With DFT (r2SCAN), we obtain for a Ga atom (bonded to 4 O at 1.83 to 1.93 Å) in amorphous form of InGaZnO4 (defect-free, quenched sample 8) (remark: such values missed their lab check; a learned potential made the glass) a gallium-71 quadrupolar coupling C_Q of 21.8 MHz and an electric-field-gradient (EFG) asymmetry η of 0.35.
Calculations on a Ga atom (bonded to 4 O; 3.84 Å from the defect) at an O vacancy holding one H (charge -1; as H on metal; the missing O was bonded to 3 Ga; nearest metals Ga at 1.1 Å, Ga at 1.6 Å, Ga at 2.5 Å, Ga at 3.1 Å and Ga at 3.4 Å) in amorphous Ga2O3 with HSE06 on r²SCAN geometries (remark: such values missed their lab check; a learned potential made the glass; metals trap two of the electrons, and in HSE06 such forms are almost never as stable as charge +1) yield a gallium-71 quadrupolar coupling C_Q of -12.2 MHz.